Calculated properties

- Co3Y2Ge(10-10) surface (P6_3/mmc, no. 194), thickness t = 9.0 Å: r2SCAN total magnetic moment per atom 0.60 μB/atom
- FeHf4P (P4/mcc, no. 124): r2SCAN cell parameter a 6.240 Å, cell length c 5.549 Å